Crystal; Space group; System; Method; Remark; Result
Si(110), with one H on each top Si atom; -; ordered monolayer of the alkene C8H8 (Si-H* + R-CH=CH2 → Si-CH2CH2R*, R = phenyl), 3.19 molecules per nm², 2 per cell; rev-vdW-DF2; not checked against measurements; "reaction energy per molecule (from the uncoated surface and the gas, negative if favourable) -1.56 eV; reaction energy per area (from the uncoated surface and the gas, negative if favourable) -5.0 eV/nm²"
CH₃CH(CH₃)OH on MeCp-covered Rh(111) (MeCp coverage 1.9 nm⁻²); -; 1.57 nm² cell; RPBE//rev-vdW-DF2; the same calculation in rev-vdW-DF2 missed its lab check on clean surfaces; adsorption energy (negative if bound) 0.27 eV
one Cl atom on a free-standing hexagonal BN monolayer with one N atom and its three nearest neighbours removed and each of the 6 pore-edge atoms saturated by one H; -; where it lands; r2SCAN+rVV10; within the noise; harmonic wavenumber of the guest with the sheet held still (3rd highest mode) 20 cm-1
h-BN; P6₃/mmc; silicon dopant on a boron site adjacent to interstitial hydrogen, at the measured lattice, charge +1, spin 1/2, about Cs symmetry, nucleus: B with 3 N at 1.42 to 1.47 Å, 2.65 Å from the atom with the most spin, mean of 2 alike; HSE06; "this charge is never the stable one; in a test radical the isotropic part was over 25% off the all-electron value"; "principal ¹¹B hyperfine value (smallest in size) 0.28 MHz; principal ¹¹B hyperfine value (middle in size) -1.03 MHz; principal ¹¹B hyperfine value (largest in size) -2.31 MHz; core-polarization part of the isotropic ¹¹B hyperfine coupling -0.65 MHz"